DFT results

compound	space group	case	method	remark	result	measured
BaSrZnAs2	P3m1	-	DFT (PBEsol)	-	unit cell dimension a 4.380 Å; unit cell dimension c 8.567 Å; ρ_calc 5.136 g/cm3; average nearest-neighbor distance ⟨d_NN⟩ 2.864 Å	-
SrNa₂SiS₄	P-42₁m	-	DFT (PBEsol)	-	energy difference ΔE with respect to the I-42m ordered configuration 80.14 meV/atom	-
RbCsGe₂I₆	P4/mmm	-	DFT (PBEsol)	-	ΔE_f -1.00 eV/atom	-
PbTaGe₂	P-4m2	-	PET-OMAD-S (machine-learned potential)	-	cell volume per atom 28.4 Å3/atom	-
W3MoS8	Imm2	+1% uniaxial strain along [100]	MACE-MPA-0+D3(BJ) (machine-learned potential)	-	strain energy per atom 1.410 meV/atom; uniaxial normal stress (compression negative) 2.477 GPa	-
hafnium monosilicide	Cmmm	at the lattice parameters of TiSi	DFT (r2SCAN)	-	shear sound speed (polycrystalline) 2.913 km s⁻¹; θ_D from elastic constants 399.1 K	-
FeSrO₂	P4/mmm	-	DFT (r2SCAN)	-	magnetic moment per atom 0.87 μB/atom	-
Y2Si2O7	P21/m	-1% uniaxial strain along [100]	revPBE	-	electron effective mass m* 0.49 m_0	-
SnGa₄O₈	C2/m	+1.5% isotropic strain within the (100) plane	GFN1-xTB (tight binding)	-	cell volume per atom 11.7 Å3/atom	-
ZrPCl	P3m1	-2.4% biaxial strain in the (0001) plane	PET-OMAD-S+D3(BJ) (machine-learned potential)	without LO-TO splitting	ω_max(Γ) 361 cm⁻¹	-
InScY₂N₄	R3m	-	DFT (r2SCAN)	-	cell volume per atom 13.3 Å3/atom	-
AlIn₂As₂Sb	Imm2	-	PET-OMAD-S (machine-learned potential)	-	G_H 25.69 GPa; VRH Young's modulus 66.26 GPa; isotropic Poisson ratio (VRH) 0.290; empirically estimated Vickers hardness 3.879 GPa; longitudinal acoustic velocity (polycrystalline average) 4.105 km s⁻¹; shear sound speed (polycrystalline) 2.234 km s⁻¹	-
MgCd₃Se₂Te₂	P3m1	-	DFT (PBE)	-	calculated band gap 0.51 eV	-
GaAl₂ScO₆	R3	-	DFT (PBEsol)	-	ΔE_f -2.94 eV/atom	-
W₄S₇Te	Cm	+0.8% uniaxial deformation along [100]	vdW-DF2	-	electron effective mass m* 0.57 m_0	-
Hf₂LaNaO₆	Cmmm	-	PBEsol+U	doubtful	harmonic average of the effective mass of holes over crystal directions 1.545 m_0	-
ZrSiO4	C2/m	-	DFT (PBEsol)	-	ΔE_f -3.04 eV/atom	ZrSiO4 (zircon, I41/amd): formation enthalpy -2035.5 kJ/mol (298 K, drop solution calorimetry)
BiTaK₂O₆	P4/mmm	-	DFT (PBE)	-	cell volume per atom 14.2 Å3/atom	-
MoW₃S₂Te₆	Pm	-3.6% [100] uniaxial strain, lateral dimensions fixed	rev-vdW-DF2	-	DOS near E_F (about ±0.4 eV) 0.284 states/eV per atom; strain energy per atom 17.21 meV/atom; uniaxial normal stress (compression negative) -6.474 GPa	-
Si7Ge	P-43m	-	GW (G0W0 from PBE)	-	calculated E_g (direct) 0.912 eV	-
Al₂CuTlO₄	P-6m2	-	DFT (PBE)	-	DOS near E_F (about ±0.2 eV) 0.162 states/eV per atom; near-E_F spin polarization -43.31 %; largest local magnetic moment (spin contribution) 0.144 Bohr magnetons	-
Rb2Mg2SbBi	P4mm	on the lattice of K2Mg2SbBi	GW (G0W0 from PBE)	-	calculated E_g (direct) 1.353 eV	-
NiTi₃Si₄	Pm	-	PET-OMat-S (machine-learned potential)	-	ΔE_f -0.54 eV/atom	-
InCu₄Ag	P-6m2	-	DFT (PBEsol)	-	DOS near E_F (about ±0.2 eV) 0.314 states/eV per atom	-